Computed values

We ran HSE06 on In₂N₆ScY₃ in Pmmm (remark: doubtful: it includes the strain energy of another functional's geometry) and found that its ΔE_f is -1.19 eV atom⁻¹.
When β-tridymite SiO2 in P63/mmc is calculated with vdW-DF-C09 (remark: doubtful: it includes the strain energy of another functional's geometry), the ΔE_f is -2.64 eV atom⁻¹. Experimentally, SiO2 (α) has a formation enthalpy of -910.7 kJ/mol (single crystal, 298.15 K, calorimetry).
We ran vdW-DF on BiHf₂SbTi₄ in P1̄ (remark: doubtful: it includes the strain energy of another functional's geometry) and found that its ΔE_f is -0.14 eV atom⁻¹.
We ran LDA on ordered TaSe₁.₂₅S₀.₇₅ in Cm (remark: doubtful: it includes the strain energy of another functional's geometry) and found that its ΔE_f is -0.95 eV atom⁻¹.
We ran r2SCAN+D3(BJ)+SOC on an ultrathin sheet of CaCdI₄ in C2/m (1L) and found that its ΔE_f is -1.45 eV atom⁻¹.
When PtSeSn in Pca2₁ is calculated with GGA-PBEsol, the ΔE_f is -0.61 eV atom⁻¹.
When GeHgRb₂Se₄ in I4̄ is calculated with HSE06, the ΔE_f is -0.79 eV atom⁻¹.
We ran PET-OMAD-S (machine-learned potential) on HfNSnZn in Cmcm and found that its ΔE_f is -0.34 eV atom⁻¹.
We ran rev-vdW-DF2 on ordered Hf₀.₇₅Ti₀.₂₅Se₂ in R3̄m and found that its ΔE_f is -1.28 eV atom⁻¹.
When Ag₃Pd₅ in Amm2 is calculated with PET-OMAD-S (machine-learned potential), the ΔE_f is -0.02 eV atom⁻¹.
When Sr2SnI6 in C2/m is calculated with SevenNet-l3i5+D3(BJ) (machine-learned potential), the ΔE_f is -1.61 eV atom⁻¹.
We ran GGA-PBEsol on CoIr₃Nb₄ in Pm and found that its ΔE_f is -0.41 eV atom⁻¹.
We ran LDA on CSSc₄Se₂ in I4̄m2 and found that its ΔE_f is -1.58 eV atom⁻¹.
When CrMn₄RbS₈ in Cm is calculated with SevenNet-l3i5 (machine-learned potential), the ΔE_f is -0.71 eV atom⁻¹.
When TeTi₅ in Cmmm is calculated with LDA (remark: doubtful: it includes the strain energy of another functional's geometry), the ΔE_f is -0.20 eV atom⁻¹.
When SrPtGe in P213 is calculated with r2SCAN+D3(BJ)+SOC, the ΔE_f is -0.97 eV atom⁻¹.
We ran GGA-PBEsol on Ba₃O₉W₂ in R3̄c and found that its ΔE_f is -2.74 eV atom⁻¹.
When Cd₃S₂Te₄Zn₃ in Pm is calculated with GGA-PBEsol, the ΔE_f is -0.44 eV atom⁻¹.
We ran r²SCAN on IrCo4Al5 in Cmmm and found that its ΔE_f is -0.63 eV atom⁻¹.
When PtSn₂ in P2₁/c is calculated with r²SCAN, the ΔE_f is -0.43 eV atom⁻¹.
When CaSn₂ in R3̄m is calculated with r²SCAN, the ΔE_f is -0.53 eV atom⁻¹.
When PdZn₃ in I4/mmm is calculated with PET-OMat-S (machine-learned potential), the ΔE_f is -0.36 eV atom⁻¹.
When BaZn3Ga in I4mm is calculated with PET-MAD-S 1.6 (machine-learned potential), the ΔE_f is -0.32 eV atom⁻¹.
When Rh₂YZn₄ in P4₂/mnm is calculated with r²SCAN, the ΔE_f is -0.51 eV atom⁻¹.
We ran LDA on AuPdSr₂Zn₂ in Pmc2₁ (remark: doubtful: it includes the strain energy of another functional's geometry) and found that its ΔE_f is -0.52 eV atom⁻¹.
When CsI₃Zn in C2/m is calculated with r²SCAN, the ΔE_f is -1.31 eV atom⁻¹.
We ran r2SCAN+rVV10 on Hf3MnIr2 in P4/mmm (remark: doubtful: it includes the strain energy of another functional's geometry) and found that its ΔE_f is -0.72 eV atom⁻¹.
When TiSn2TaS8 in P2/m is calculated with r2SCAN+D3(BJ), the ΔE_f is -0.94 eV atom⁻¹.
We ran LDA on ordered Hf₀.₆Zr₀.₄S₀.₄Se₁.₆ in Cm (remark: doubtful: it includes the strain energy of another functional's geometry) and found that its ΔE_f is -1.46 eV atom⁻¹.
We ran HSE06 on Y3Sc5C2N2S4 in Cm and found that its ΔE_f is -1.77 eV atom⁻¹.
When AuCs₅P₂ in R3̄m is calculated with LDA (remark: doubtful: it includes the strain energy of another functional's geometry), the ΔE_f is -0.40 eV atom⁻¹.
When GaNi₇P₂ in I4/mmm is calculated with HSE06 (remark: doubtful: it includes the strain energy of another functional's geometry), the ΔE_f is -0.47 eV atom⁻¹.